Simulation summary

1. amorphous form of InGaZnO4, O atom (bonded to 2 Ga and 1 Zn; 2.85 Å from the defect) at interstitial H (charge -1; as H on metal; nearest metals Ga at 1.9 Å, In at 1.9 Å, Ga at 3.2 Å, Ga at 3.2 Å and Ga at 3.4 Å): r2SCAN (remark: not checked against measurements; a learned potential made the glass; usually not the lowest form at this charge; includes a lasting rearrangement of the glass; without the cell's charged background, about 0.2 eV higher per unit of positive charge; with the core hole its sign may differ) initial-state O 1s core-level binding energy shift relative to the O average in the defect-free film 0.43 eV, ΔE_B(O 1s, initial state) with respect to the same site in the defect-free cell 0.13 eV
2. amorphous In-Zn-O with In:Zn = 5:1, O atom (bonded to 3 In and 1 Zn; 2.82 Å from the defect) at an O vacancy holding one H (charge +1; as H on metal; the missing O was bonded to 3 In; nearest metals In at 2.1 Å, In at 2.3 Å, In at 2.5 Å, In at 3.1 Å and In at 3.2 Å): r2SCAN (remark: not checked against measurements; a learned potential made the glass; without the cell's charged background, about 0.2 eV higher per unit of positive charge; with the core hole its sign may differ) initial-state O 1s core-level binding energy shift relative to the O average in the defect-free film 0.38 eV, ΔE_B(O 1s, initial state) with respect to the same site in the defect-free cell 0.05 eV
3. amorphous In-Ga-Zn-O (In:Ga:Zn = 5:1:6), O atom (bonded to 3 In and 1 Zn; 3.38 Å from the defect) at an O vacancy holding two H (charge +2; as one H on metal and a hydroxyl; the missing O was bonded to 1 In and 3 Zn; nearest metals Zn at 1.8 Å, In at 2.0 Å, Zn at 2.4 Å, Zn at 2.4 Å and In at 3.6 Å): r2SCAN (remark: not checked against measurements; a learned potential made the glass; includes a lasting rearrangement of the glass; without the cell's charged background, about 0.2 eV higher per unit of positive charge; with the core hole its sign may differ) initial-state O 1s core-level binding energy shift relative to the O average in the defect-free film 0.27 eV, ΔE_B(O 1s, initial state) with respect to the same site in the defect-free cell 0.12 eV
4. amorphous In-Ga-O with In:Ga = 1:1, O atom (bonded to 1 In and 2 Ga; 3.33 Å from the defect) at an O vacancy (charge 0; the missing O was bonded to 1 In and 2 Ga; nearest metals Ga at 1.7 Å, Ga at 1.7 Å, In at 2.5 Å, In at 2.9 Å and Ga at 3.2 Å): r2SCAN (remark: not checked against measurements; a learned potential made the glass; with the core hole its sign may differ) initial-state O 1s core-level binding energy shift relative to the O average in the defect-free film -0.53 eV, ΔE_B(O 1s, initial state) with respect to the same site in the defect-free cell -0.11 eV
5. amorphous In-Ga-Zn oxide (In:Ga:Zn = 5:1:3), O atom (bonded to 2 In and 2 Zn; 3.58 Å from the defect) at interstitial H (charge -1; as H on metal; nearest metals Zn at 1.7 Å, In at 1.7 Å, Zn at 2.5 Å, In at 3.1 Å and In at 3.3 Å): r2SCAN (remark: not checked against measurements; a learned potential made the glass; usually not the lowest form at this charge; without the cell's charged background, about 0.2 eV higher per unit of positive charge; with the core hole its sign may differ) initial-state O 1s core-level binding energy shift relative to the O average in the defect-free film -0.10 eV, ΔE_B(O 1s, initial state) with respect to the same site in the defect-free cell -0.11 eV
6. amorphous In-Ga-Zn-O (In:Ga:Zn = 1:3:2), O atom (bonded to 2 Ga and 2 Zn; 3.81 Å from the defect) at an O vacancy (charge 0; the missing O was bonded to 2 In, 1 Ga and 1 Zn; nearest metals In at 1.8 Å, In at 1.9 Å, Ga at 2.2 Å, Zn at 2.5 Å and Ga at 3.6 Å): r2SCAN (remark: not checked against measurements; a learned potential made the glass; with the core hole its sign may differ) initial-state O 1s core-level binding energy shift relative to the O average in the defect-free film 0.51 eV, ΔE_B(O 1s, initial state) with respect to the same site in the defect-free cell 0.23 eV
7. amorphous In-Ga-Zn-O (In:Ga:Zn = 4:2:3), O atom (bonded to 1 Ga and 2 Zn; to 1 Ga and 3 Zn without the defect; 3.26 Å from the defect) at an O vacancy (charge +2; the missing O was bonded to 1 In, 1 Ga and 2 Zn; nearest metals Zn at 2.3 Å, Zn at 2.3 Å, Ga at 2.9 Å, Ga at 3.2 Å and In at 3.7 Å): r2SCAN (remark: not checked against measurements; a learned potential made the glass; includes a lasting rearrangement of the glass; without the cell's charged background, about 0.2 eV higher per unit of positive charge; with the core hole its sign may differ) initial-state O 1s core-level binding energy shift relative to the O average in the defect-free film 0.29 eV, ΔE_B(O 1s, initial state) with respect to the same site in the defect-free cell -0.18 eV
8. amorphous Ga2O3, O atom (bonded to 3 Ga; 3.87 Å from the defect) at interstitial H (charge -1; as H on metal; nearest metals Ga at 1.6 Å, Ga at 2.8 Å, Ga at 2.9 Å, Ga at 3.0 Å and Ga at 3.2 Å): r2SCAN (remark: not checked against measurements; a learned potential made the glass; usually not the lowest form at this charge; without the cell's charged background, about 0.2 eV higher per unit of positive charge; with the core hole its sign may differ) initial-state O 1s core-level binding energy shift relative to the O average in the defect-free film 0.39 eV, ΔE_B(O 1s, initial state) with respect to the same site in the defect-free cell 0.09 eV
9. amorphous In-Ga-Zn-O (In:Ga:Zn = 2:3:1), O atom (neighbours In at 2.10 Å (which has 5 O), In at 2.13 Å (5 O), In at 2.22 Å (6 O), In at 2.31 Å (6 O)), melt-quench model no. 2, without defects: r2SCAN (remark: not checked against measurements; a learned potential made the glass) initial-state O 1s core-level binding energy shift relative to the O average in the defect-free film 0.04 eV
10. amorphous In-Ga-Zn-O (In:Ga:Zn = 2:1:1), O atom (bonded to 3 In and 1 Zn; to 2 In and 1 Zn without the defect; 3.75 Å from the defect) at an O vacancy holding one H (charge -1; as H on metal; the missing O was bonded to 1 Ga and 2 Zn; nearest metals Zn at 1.6 Å, Ga at 1.6 Å, Zn at 2.2 Å, Zn at 2.6 Å and In at 3.3 Å): r2SCAN (remark: not checked against measurements; a learned potential made the glass; the structure isn't a minimum in HSE06; it may ionize in a larger cell; metals trap two of the electrons, and in HSE06 such forms are almost never as stable as charge +1; without the cell's charged background, about 0.2 eV higher per unit of positive charge; with the core hole its sign may differ) initial-state O 1s core-level binding energy shift relative to the O average in the defect-free film -0.19 eV, ΔE_B(O 1s, initial state) with respect to the same site in the defect-free cell -0.32 eV
11. amorphous In-Zn-O with In:Zn = 1:3, O atom (bonded to 1 In and 3 Zn; 3.76 Å from the defect) at an O vacancy (charge +2; the missing O was bonded to 2 In and 2 Zn; nearest metals Zn at 1.8 Å, Zn at 2.4 Å, In at 2.6 Å, Zn at 2.6 Å and In at 2.7 Å): r2SCAN (remark: not checked against measurements; a learned potential made the glass; without the cell's charged background, about 0.2 eV higher per unit of positive charge; with the core hole its sign may differ) initial-state O 1s core-level binding energy shift relative to the O average in the defect-free film -0.04 eV, ΔE_B(O 1s, initial state) with respect to the same site in the defect-free cell -0.15 eV
12. amorphous In-Ga-Zn-O (In:Ga:Zn = 1:1:4), O atom (bonded to 2 In, 1 Ga and 1 Zn; 2.82 Å from the defect) at interstitial H (charge +1; as a hydroxyl; nearest metals Ga at 2.4 Å, Zn at 2.6 Å, In at 2.6 Å, Ga at 3.1 Å and Ga at 3.5 Å): r2SCAN (remark: not checked against measurements; a learned potential made the glass; without the cell's charged background, about 0.2 eV higher per unit of positive charge; with the core hole its sign may differ) initial-state O 1s core-level binding energy shift relative to the O average in the defect-free film 0.20 eV, ΔE_B(O 1s, initial state) with respect to the same site in the defect-free cell 0.39 eV
13. amorphous In-Ga-Zn-O (In:Ga:Zn = 2:2:1), O atom (neighbours Zn at 1.91 Å (which has 4 O), Ga at 2.00 Å (5 O), Zn at 2.06 Å (5 O), In at 2.18 Å (5 O); 2.69 Å from the defect) at interstitial H (charge -1; as H on metal; nearest metals In at 1.9 Å, In at 1.9 Å, Zn at 3.0 Å, Ga at 3.3 Å and In at 3.4 Å): r2SCAN (remark: not checked against measurements; a learned potential made the glass; usually not the lowest form at this charge; without the cell's charged background, about 0.2 eV higher per unit of positive charge; with the core hole its sign may differ) initial-state O 1s core-level binding energy shift relative to the O average in the defect-free film -0.20 eV, ΔE_B(O 1s, initial state) with respect to the same site in the defect-free cell -0.30 eV
14. amorphous In-Ga-Zn oxide (In:Ga:Zn = 3:1:2), O atom (bonded to 2 In and 2 Zn; 3.58 Å from the defect) at an O vacancy (charge +2; the missing O was bonded to 1 In, 1 Ga and 2 Zn; nearest metals Zn at 2.3 Å, In at 2.7 Å, Zn at 2.7 Å, Ga at 2.9 Å and Ga at 3.3 Å): r2SCAN (remark: not checked against measurements; a learned potential made the glass; without the cell's charged background, about 0.2 eV higher per unit of positive charge; with the core hole its sign may differ) initial-state O 1s core-level binding energy shift relative to the O average in the defect-free film 0.37 eV, ΔE_B(O 1s, initial state) with respect to the same site in the defect-free cell -0.29 eV
15. amorphous In-Ga-Zn-O (In:Ga:Zn = 4:1:1), O atom (bonded to 2 In and 1 Ga; 2.72 Å from the defect) at interstitial H (charge -1; as H on metal; nearest metals In at 1.8 Å, In at 1.9 Å, Zn at 3.1 Å, In at 3.3 Å and Ga at 3.3 Å): r2SCAN (remark: not checked against measurements; a learned potential made the glass; usually not the lowest form at this charge; without the cell's charged background, about 0.2 eV higher per unit of positive charge; with the core hole its sign may differ) initial-state O 1s core-level binding energy shift relative to the O average in the defect-free film -0.04 eV, ΔE_B(O 1s, initial state) with respect to the same site in the defect-free cell -0.01 eV
16. amorphous In-Ga-Zn-O (In:Ga:Zn = 3:2:1), O atom (bonded to 2 In, 1 Ga and 1 Zn; 3.28 Å from the defect) at an O vacancy (charge +2; the missing O was bonded to 2 In and 2 Ga; nearest metals In at 2.2 Å, Ga at 2.2 Å, Ga at 2.3 Å, In at 2.4 Å and In at 3.0 Å): r2SCAN (remark: not checked against measurements; a learned potential made the glass; includes a lasting rearrangement of the glass; without the cell's charged background, about 0.2 eV higher per unit of positive charge; with the core hole its sign may differ) initial-state O 1s core-level binding energy shift relative to the O average in the defect-free film 0.26 eV, ΔE_B(O 1s, initial state) with respect to the same site in the defect-free cell -0.14 eV